HfTi2TaNbC5 (Imm2, #44); r²SCAN; magnetic moment 0.0 μB/atom
RbGaC9Te2 (C2/m); r2SCAN+rVV10; magnetic moment 0.0 μB/atom
HgGa2O4 (Pnma, #62); r²SCAN; magnetic moment 0.0 μB/atom
antifluorite K2Se; HSE; magnetic moment 0.0 μB/atom
Ir11Pt2HgSn12Bi2 (R-3m, #166); r²SCAN; magnetic moment 0.0 μB/atom
PdHf3V8O24 (P-1, #2); HSE; magnetic moment 0.0 μB/atom
Au3AlO2 (R-3m, #166); r²SCAN; magnetic moment 0.0 μB/atom
CaB3N (P21/c, #14); r²SCAN; magnetic moment 0.0 μB/atom
K2CaSnO4 (I-4, #82); HSE; magnetic moment 0.0 μB/atom
Co2SnSb (P-6m2, #187); r²SCAN; magnetic moment 0.0 μB/atom
Cs4Au3 (R-3m, #166); vdW-DF-cx (remark: the magnetic order is undecided); magnetic moment 0.1 μB/atom
Bi3CuO5 (P21/m, #11); r2SCAN+U+rVV10; magnetic moment 0.0 μB/atom
Ag2CuPSe4 (I-4, #82); r²SCAN; magnetic moment 0.0 μB/atom
In5O5(OH)Cl4 (P21/m, #11); r2SCAN+rVV10; magnetic moment 0.0 μB/atom
V3RuPd4 (Pmmm); r²SCAN; magnetic moment 0.0 μB/atom
TiTa3N4 (P-6m2, #187); r²SCAN; magnetic moment 0.1 μB/atom
AgCuAl2O4 (R-3m); r2SCAN+rVV10; magnetic moment 0.0 μB/atom
TmAgS2 (P-421m, #113); r²SCAN (remark: 4f moments left out); magnetic moment 0.0 μB/atom
Sr2BN2F (Pnma, #62); r²SCAN; magnetic moment 0.0 μB/atom
SrCa3Lu8O16 (Pmn21, #31); r²SCAN; magnetic moment 0.0 μB/atom
MoGa2 (Fddd, #70); r2SCAN+rVV10; magnetic moment 0.0 μB/atom
InAs3O6 (P21, #4); HSE; magnetic moment 0.0 μB/atom
Li2Mg3Al2Te2Se5 (P-3m1, #164); r2SCAN+rVV10; magnetic moment 0.0 μB/atom
CsAlI4 (Pnma); r2SCAN+rVV10; magnetic moment 0.0 μB/atom